First-principles data

| Formula | Symmetry | Method | θ$_D$ from the mean sound velocity [K] |
|---|---|---|---|
| CsRbPdCl4 | Pmmm | PBEsol | 149.6 |
| In$_2$AuTi | P4/mmm | PBEsol | 264.2 |
| Ba$_4$O$_3$F$_2$ | C2/m | PBEsol | 230.4 |
| CuYTe$_2$O$_8$ | P$\bar{1}$ | r²SCAN | 409.6 |
| Pt4ZnCuAl2 | Cmmm | r²SCAN | 341.4 |
| RhPt2Zn | I-4m2 | PBEsol | 303.1 |
| La2ZnPtO6 | R-3 | PBEsol | 356.7 |
| InB3P2Sb2 | P3m1 | PBEsol | 413.7 |
| Hf2O | P-3m1 | PBEsol | 379.8 |
| HgMg$_2$N$_2$ | C2/m | PBEsol | 309.5 |
| FeV$_2$ | Fddd | r²SCAN | 477.1 |
| TiAg$_2$NaF$_7$ | Cm | PBEsol | 241.5 |
| Lu$_4$Ca$_3$O$_9$ | R32 | PBEsol | 389.3 |
| CsRhTe2 | R-3m | PBEsol | 202.4 |
| SnSi$_5$ | Cmc2$_1$ | GFN1-xTB (tight binding) | 364.4 |
| InGa3As2Sb2 | Pm | PBEsol | 258.3 |